Simulation summary

1. LaBa<sub>3</sub>Si<sub>4</sub> in Pmm2, no. 25: r2SCAN, for the best-conducting or the mean polarisation (remark: above a zero of ε1 at 0.94 eV that is too damped to count) lowest plasmon energy (best-conducting or mean polarization) 11.32 eV
2. La<sub>3</sub>SrTe<sub>4</sub> in Pm-3m, no. 221, wavelength: 555, thickness: 200: PBEsol, for the best-conducting or the mean polarisation (remark: above a zero of ε1 at 1.50 eV that is too damped to count) lowest plasmon energy (best-conducting or mean polarization) 10.04 eV
3. K12TaO6 in R-3: r2SCAN, for the best-conducting or the mean polarisation lowest plasmon energy (best-conducting or mean polarization) 1.97 eV
4. Na2Nd3Te2Se3 in R3m, wavelength: 633, thickness: 10: r2SCAN, for the best-conducting or the mean polarisation (remark: above a zero of ε1 at 1.06 eV that is too damped to count) lowest plasmon energy (best-conducting or mean polarization) 14.06 eV